Simulation summary

We ran r2SCAN+rVV10 on polar orthorhombic (Pca21) ZrO2 with Sr on 6.25% of the cation sites and compensating vacancies on 3.12% of the O sites ((111) thin film under -2% epitaxial strain, equal biaxial, one Zr30Sr2O62 SQS supercell, single-domain, Cartesian 1 along the longest lattice vector of the polar cell, 3 along +P with fluorite as the zero of polarization) (remark: functionals disagree widely) and found that its clamped-ion contribution to the piezoelectric constant e33 is 0.54 C m⁻² and its e33^int is -2.41 C m⁻².